Simulation summary

Within GGA-PBEsol, a (105)-oriented surface of tetragonal TiTa2Re2 (I4/mmm, tetragonal) is found to have a surface energy of 3.14 J/m2. monoclinic Li3MgGeP3 (Cc, monoclinic) was studied in r²SCANh, where its net moment equals 0.00 μB/atom. monoclinic NaCa2Zn4N4F (P2_1/m, monoclinic) was studied in r²SCAN, where its energy of formation equals -0.91 eV/atom. rhombohedral Mo2TcC (R-3m, rhombohedral) (spin-orbit: if heavy) was studied in linear response in r²SCAN, where its electron-phonon coupling λ equals 1.36. Within r²SCAN, D019 Ti3Ga (P63/mmc) is found to have a bulk modulus of 125 GPa. In experiments on BaTe (Fm-3m), the bulk modulus is 30.5 GPa (rock-salt). rock-salt BaTe was studied in r²SCAN, where its bulk modulus equals 31 GPa. Ti2O2Te (P42/nmc) was studied in r²SCAN+U, where its volume equals 17.0 Å³/atom. Within HSE, Mg2TaVO6 (R3) (temperature: 300, grain: 50) is found to have a share of the heat-carrying phonons' scattering that is by four-phonon collisions at 300 K by the Boltzmann equation in HSE06 of 3.8 %, a free path beyond which half of the heat is carried at 300 K by the Boltzmann equation in HSE06 of 33.2 nm and a share of the lattice thermal conductivity in HSE06 at 300 K that is left in grains of 50 nm of 63 %. When MgPdF6 (R-3) is measured, the density is 4.21 g/cm³ (LiSbF6 type, X-ray). rhombohedral MgPdF6 (R-3, rhombohedral) was studied in r²SCAN, where its density equals 4.24 g/cm³, its energy above competing phases equals -69 meV/atom and its cohesive energy equals 3.74 eV/atom. triclinic Sn2GeRuS4 (P1, triclinic) was studied in r²SCAN, where its calculated band gap equals 1.06 eV. rhombohedral AlRhO3 (R3m, rhombohedral) was studied in r²SCAN, where its lattice thermal conductivity along a at 300 K by the Boltzmann equation in r2SCAN equals 111.92 W/(m K), its lattice thermal conductivity along b at 300 K by the Boltzmann equation in r2SCAN equals 111.92 W/(m K), its lattice thermal conductivity along c at 300 K by the Boltzmann equation in r2SCAN equals 47.58 W/(m K), its free path beyond which half of the heat is carried at 300 K by the Boltzmann equation in r2SCAN equals 116.7 nm, its mean lattice thermal conductivity with one isotope of each element at 300 K by the Boltzmann equation in r2SCAN equals 90.58 W/(m K) and its share of the heat-carrying phonons' scattering that is by four-phonon collisions at 300 K by the Boltzmann equation in r2SCAN equals 1.9 %. cubic ordered Mg0.25Cd0.75Au (Im-3m, cubic) was studied in r²SCAN, where its spin polarisation of the current, negative for the minority spin equals 0.00 %, its lowest plasma frequency of any direction equals 8.54 eV, its highest plasma frequency of any direction equals 8.54 eV, its resistivity times mean free path equals 10.0 10⁻¹⁶ Ω m², its resistivity times mean free path, along the best axis equals 10.0 10⁻¹⁶ Ω m² and its resistivity times mean free path, along the worst axis equals 10.0 10⁻¹⁶ Ω m².